Calculated properties

Formula & Case & Functional & Remark & XPS binding-energy shift of As 3d from the same atom's defect-free value [eV] \\
\hline
Al$_{2}$O$_{3}$/As-terminated In$_{0.5}$Ga$_{0.5}$As(001) & As atom (bonded to 1 S at 2.39 Å, 1 Ga at 2.60 Å and 1 In at 2.69 Å; bonded to the added S; 0.9 Å into the In0.5Ga0.5As from the interface) at an As dangling bond (backed by one As, one Ga and one In) with S in place of the As (charge 0; 1.3 Å into the In0.5Ga0.5As from the interface) in a stack & HSE06 ΔSCF & atoms' shifts narrowly missed their lab check; one small model of the interface; the alloy is an ordered stand-in & 0.38 \\